DFT results

## Al2O3 film on the In0.5Ga0.5As(110) substrate, Al atom (bonded to 4 O at 1.69 to 1.90 Å; 6.0 Å into the amorphous Al2O3 from the interface) in a stack
DFT-HSE06 results
remark: one small model of the interface; the alloy is an ordered stand-in
IAO partial charge on Al in the ground state: 1.34 e

## the reaction SiHBr3* → SiHBr2* + Br* on Si-terminated C54-TiSi2(111)
rev-vdW-DF2 results
remark: not checked against measurements
reaction energy relative to isolated adsorbed species, without coadsorbate interactions: -0.84 eV

## Mg-doped InGaZnO4 (R3m, 11.1% of Zn sites substituted, 1.4×10²¹ cm⁻³), crystal with separate Ga and Zn layers, neutral dopants in a periodic supercell, undoped r2SCAN lattice parameters, without SOC
DFT-r2SCAN results
remark: not checked against measurements
computed host E_g without dopants: 1.749 eV
energy separation of filled and empty bands in the doped crystal at the calculated k-points: 1.849 eV

## amorphous GeO2, reaction Ge-O + H2O → Ge-OH + H-O of one molecule with one Ge-O bond, at one 1.75 Å bond picked as typical, with the attacked Ge bonded to 4 O, and the leaving O to 2 Ge at an angle of 122° to the bond
rev-vdW-DF2 on r²SCAN+rVV10 geometries results
remark: not checked against measurements; a learned potential made the glass; other bonds change too
relative energy ΔE of the reactant complex (free gas + empty glass = 0): -0.37 eV

## fluorine-passivated α-Al2O3(0001) with 15.3 fluorine atoms per nm², reaction Al* + 3 F* + SiH4(g) → Al vacancy + AlHF2(g) + SiH3F(g) at a top Al atom (originally bonded to 3 O and 3 F), surface unit cell of 1.37 nm²
rev-vdW-DF2//r²SCAN+rVV10 results
remark: r2SCAN+rVV10 missed its lab check on which materials etch
overall reaction energy per atom removed: 4.42 eV

## clean (110) surface of RuAl, surface Ru atom (bonded to H, 6 Al and 4 Ru; level with the adsorbate-free surface's top heavy atom) beside intact adsorbed Ru(EtCp)2, θ = 1.00 nm⁻²
PBEsol ΔSCF on r²SCAN+rVV10 geometries results
remark: its lab check passed, but had no case like this; partly dissociated, with a bond stretched by over 18%; at best metastable, as a reacted form is lower
Ru 3d5/2 relative binding energy (substrate line set to zero): -0.04 eV

## amorphous InGaZnO4 of low density (5.24 g/cm³), Ga atom (bonded to 4 O and 1 H; to 4 O without the defect; 1.85 Å from the defect) at an O vacancy holding two H (charge +2; as one H on metal and a hydroxyl; the missing O was bonded to 2 Ga and 1 Zn; nearest metals Ga at 1.9 Å, Ga at 1.9 Å, Zn at 2.6 Å, In at 3.6 Å and Ga at 3.8 Å)
LAK on r²SCAN geometries results
remark: such values missed their lab check; a learned potential made the glass
NQCC C_Q for Ga-71: 26.6 MHz

## Mo(SiH3)F5 → Mo(SiH3)F4 + F (gas phase)
B2GP-PLYP-D3(BJ)//ωB97X-D3(BJ) results
remark: not checked against measurements
dissociation energy at 0 K: 3.50 eV

## quartz (SiO2) (space group P3221), Cu_i, charge +2, spin 1/2, about C1 symmetry, nucleus: Si with 4 O at 1.57 to 1.69 Å, 2.76 Å from the atom with the most spin, the higher in isotropic coupling's size of 2 such
DFT-HSE06 results
N↑ − N↓ in the atom's Voronoi cell: -0.001 electrons
d contribution to the site's PAW-sphere spin magnetisation: -0.001 electrons

## gas-phase dissociation AlH2(SiMe3) → AlH2 + SiMe3
ωB97M-V//ωB97X-D3(BJ) results
remark: not checked against measurements
dissociation energy at 0 K: 2.99 eV

## S at the coincidence interface of Rh(111) with N-terminated wurtzite AlN(000-1), one solute atom per 0.75 nm², matched at 4:3 surface cells, rotated by 30°, AlN strained by -0.1% and -0.1%
RPBE results
remark: the same calculation in r2SCAN missed its lab check; an idealized interface, with no sites tried inside the AlN; includes a transfer of charge that parted faces wouldn't have
Δ(2γ_int) per solute atom in the Rice-Wang model, solute on the AlN fracture surface (negative = embrittling): -0.91 eV

## splitting of the B–O bond of BF2-OSi(OH)3 (a molecular model of borosilicate glass) on reaction with HF in water, 1 M etchant, 3 more waters treated explicitly, associative channel
ωB97M-V/SMD//B3LYP-D4 results
remark: this method missed its lab check; no saddle was found, so a constrained structure stands in for it
electronic energy ΔE_el of the second TS (H transfer with rupture of the B–O bond) referenced to the infinitely separated reactants: -17.1 kJ/mol

## SiO2 on Si(001) (model 4), Si dangling bond (backed by three Si, a model of the Pb1 centre) near the interface, 0.8 Å into the Si from interface 2
DFT-HSE06 results
remark: one site in one model; this method failed its lab check
ε(0/-1) − E_VBM, Si: 1.02 eV
thermodynamic transition level (0/-1), energy below the conduction band minimum of Si: 0.10 eV
defect level (0/-1) above E_V of a-SiO2: 4.96 eV
separation between the amorphous SiO2 conduction-band edge and the 0/-1 trap level, E_C − E_t: 2.51 eV

## loss of H⁺ from the monoanion C3H6NO2S⁻ to form the dianion C3H5NO2S²⁻ in water, ligand, in any protonation state: L-cysteinate
ωB97M-V/SMD//B3LYP-D4 with no outer waters and a literature proton hydration energy results
remark: this method missed its lab check; the method's mean absolute error on like measurements is 3.0 log units
acid dissociation constant (pKa) at 25 °C: 17.7
standard Gibbs free energy of reaction at 25 °C: 101.0 kJ/mol

## B4 Al0.75Sc0.25N with 4.17% P occupancy of the anion site, fully relaxed, single Al36Sc12P2N46 SQS, single domain
DFT-PBEsol results
remark: not checked against measurements
C11: 299 GPa
C12: 142 GPa
C13: 118 GPa
C33: 239 GPa
C44: 91 GPa

## hafnium oxide HfO2 (space group Pca21), La_Hf, most stable configuration of each charge state
DFT-HSE06 results
remark: not checked against measurements
ΔE_f (q = -1, E_F = E_VBM) at a hydrostatic volume change ΔV/V_0 = -1.5%: 304 meV
ΔE_f (q = -1, E_F = E_VBM) at a hydrostatic volume change ΔV/V_0 = +1.5%: -290 meV
ΔE_form (-2% biaxial strain, (001) plane, q = -1, E_F at VBM): 532 meV
ΔE_form (+2% biaxial strain, (001) plane, q = -1, E_F at VBM): -506 meV
ΔE^f (q = -1, E_F = E_v, σ ∥ [100], ε = -1%): 59 meV
ΔE^f (q = -1, E_F = E_v, σ ∥ [100], ε = +1%): -56 meV

## gaseous ZrCl(OMe)3, name: chlorotrimethoxozirconium
r²SCAN-D4//ωB97X-D3(BJ) results
remark: not checked against measurements
VIE: 9.18 eV
adiabatic IE: 9.14 eV

## the reaction Mo(N(CH3)2)4* → Mo(CH3NCH2)(N(CH3)2)3* + H* on Mo(110) precovered with 11.4 H per nm², 1.75 nm² cell
harmonic transition-state theory on r²SCAN+rVV10//rev-vdW-DF2 results
remark: the same calculation in rev-vdW-DF2 missed its lab check on clean surfaces' barriers; may be too fast, as any rise to the separated fragments isn't counted
log10(k_f/s⁻¹) at 200 °C: 6.8
log10(k_f/s⁻¹) at 300 °C: 7.7
log10(k_f/s⁻¹) at 400 °C: 8.3
log10(reaction probability per collision from the gas) at 300 °C, site blocking by the layer ignored: 0.0

## the aqueous cleavage of the Si-N bond of Si(NHSiH3)F2-NHSiH3 (a cluster model of silicon nitride) by OH⁻, 3 further explicit waters, etchant at 1 mol/L, associative path
ωB97M-V/SMD//B3LYP-D4 results
remark: this method missed its lab check
E_elec(PC) rel. to isolated reactants: -156.2 kJ/mol

## ZrSi2 (space group Cmcm), (110) surface, outer planes as cut: Zr/Zr/Si/Si at depths of 0.0/0.8/1.3/2.0 Å, axes: 3.7 × 14.8 × 3.7 Å
rev-vdW-DF2 results
remark: not checked against measurements
WF: 3.62 eV
experimental value: ZrSi2 (Cmcm): work function = 3.95 eV

## 4H-SiC (space group P63mc), P_i, polytype 4H, defect charge +1, defect conc. 1E20/cm3, temp. 300 K, RTA, excl. free-carrier scattering
HSE06 (partly with r²SCAN force constants) + T-matrix and Boltzmann transport results
remark: the same calculation in r2SCAN missed its lab check on dopants that give free carriers; the defect's scattering is probably a little low; from a small supercell, whose images affect the defect strongly
frequency below which phonons carry 50% of the heat: 2.4 THz
MFP below which phonons contribute 50% of the lattice thermal conductivity: 2100 nm

## HfSiO4 (space group I41/amd), La on Hf's site
DD-RSH-CAM results
remark: may be too shallow; a charge may not be stable; this method missed its lab check on levels
PL band width W(300 K) for electron capture by the 0 state: 0.84 eV

## amorphous Ga-Zn oxide (Ga:Zn = 1:2), O atom (of a hydroxyl; neighbours Ga at 1.88 Å (which has 4 O), Zn at 1.99 Å (4 O); H at 0.989 Å; 0.99 Å from the defect) at interstitial H (charge +1; as a hydroxyl; nearest metals Ga at 2.4 Å, Zn at 2.4 Å, Zn at 2.4 Å, Zn at 2.7 Å and Zn at 2.9 Å)
r²SCAN ΔSCF results
remark: a learned potential made the glass; includes a lasting rearrangement of the glass; without the cell's charged background, about 0.2 eV higher per unit of positive charge
oxygen 1s core-level binding energy minus its mean value in the film without defects: 1.12 eV

## Ta (space group Im-3m), stretched along [110], otherwise unconstrained
DFT-r2SCAN results
remark: past the first instability in r2SCAN
transverse strain along [001] at 25% tensile strain: -7.3 %
transverse strain along [001] at 27.5% tensile strain: -7.5 %
transverse strain along [001] at 30% tensile strain: -7.6 %
transverse strain along [001] at 32.5% tensile strain: -7.9 %
transverse strain along [001] at 35% tensile strain: -8.1 %
transverse strain along [001] at 37.5% tensile strain: -8.3 %